Simulation summary

LaPtP (0001) surface in P63/mmc by r²SCAN → work function 2.17 eV
SrNiSn2 (021) surface in Cmcm, without spin polarization by GGA-PBE → work function 2.90 eV